Task: estimate the rev-vdW-DF2//r2SCAN+rVV10 result for the reaction In* + AlCl3(g) → [1 Al in In's place]* + InCl3(g) at a top In atom (originally bonded to 5 O) on clean In2O3(111) slab with the bixbyite structure (periodic surface cell, 1.78 nm² in area) (remark: not checked against measurements).
Answer: reaction energy for the conversion step -0.99 eV

Task: estimate the ωB97M-V//r2SCAN+rVV10 result for the reaction Zr* + WF6(g) → [1 W in Zr's place, with 2 F adsorbed]* + ZrF4(g) at a top Zr atom (originally bonded to 6 O) on unmodified (-111) face of monoclinic-phase ZrO2 (periodic surface cell, 1.33 nm² in area) (remark: not checked against measurements).
Answer: reaction energy for the conversion step -1.84 eV

Q: What does rev-vdW-DF2//r2SCAN+rVV10 give for the reaction Al* + SiCl4(g) → [1 Si in Al's place, with 1 Cl adsorbed]* + AlCl3(g) at a top Al atom (originally bonded to 3 O) on α-Al2O3 (0001), clean surface (periodic surface cell, 1.37 nm² in area) (remark: not checked against measurements)?
A: The reaction energy for the conversion step is -1.70 eV.

Q: What does RPBE//r2SCAN+rVV10 give for the reaction Ga* + AlCl3(g) → [1 Al in Ga's place]* + GaCl3(g) at a top Ga atom (originally bonded to 3 O) on bare β-Ga2O3(010) (1.37 nm² cell) (remark: not checked against measurements; the surface is metastable, as it has a lower form)?
A: The reaction energy for the conversion step is -1.35 eV.